formula & case & theory & remark & barrier height with respect to the start of the path [eV] & reverse activation energy [eV] \\
\hline
clean Ge(001)-(2×1) apart from the reaction site & reaction NH* → N* + H* (decomposition of an adsorbed fragment; the group's H moves to a surface Ge atom that is two bonds from its site) bridging the two atoms of one dimer (Ge and Ge), 2.56 nm² simulation cell & RPBE//r2SCAN+rVV10 & r2SCAN+rVV10 missed its lab check on barriers; a state with two lone dangling bonds may have a lower, spin-polarized form; other bonds change too; the forward barrier counts from a state in which a bond has already changed; the surface rearranged as it relaxed & 2.09 & 0.78 \\